First-principles data

compound  space group  case  method  remark  highest Γ-point phonon frequency [1/cm]
MoSi2V3  No. 65  -  HSE06  without LO-TO splitting  409
Tl2LiIrCl6  I4/m  -  r²SCAN  without LO-TO splitting  332
MoP2  No. 12  -  r²SCAN  without LO-TO splitting  467
Sr2CaS3  P-3m1  -  r²SCAN  without LO-TO splitting  293
BaAgAu2Ga  I-4m2  -  PET-OMat-S (machine-learned potential)  without LO-TO splitting  131
ordered Sn0.25Si0.75  No. 59  (010) plane strained biaxially by -0.75%  HSE06  without LO-TO splitting  510
ordered Cd0.25Zn0.75Se  No. 215  -  PBEsol  without LO-TO splitting  211
AgAuSc  No. 107  -  HSE12s  without LO-TO splitting  218
Al6Si5  No. 167  (0001) plane strained biaxially by -1.6%  r²SCAN  without LO-TO splitting  442
GePb3S3Se  No. 47  -  HSE06  without LO-TO splitting  204
F2O3Te2  No. 2  (001) plane strained biaxially by +2%  r2SCAN+D3(BJ)  without LO-TO splitting  740
Ag2AuZn  No. 123  -  PBEsol  without LO-TO splitting  180